DFT results

compound & system & theory & mean net Bader charge of Ge [e] & mean net Bader charge of Hf [e] & mean net Bader charge of Zr [e] & mean net Bader charge of O [e] \\
\hline
germanium-doped tetragonal-phase Hf0.5Zr0.5O2 (P42/nmc), doping level 6.25% of cation sites & clamped to the polar phase's (001) plane at -2% biaxial strain, in its own lowest orientation, one quasi-random Hf15Zr15Ge2O64 cell & r2SCAN+rVV10 & 2.50 & 2.73 & 2.70 & -1.35 \\
Ge-doped monoclinic Hf0.5Zr0.5O2 (P21/c) with 6.25% of cation sites substituted & stress-free, one quasi-random Hf15Zr15Ge2O64 cell & r2SCAN+rVV10 & 2.52 & 2.72 & 2.68 & -1.35 \\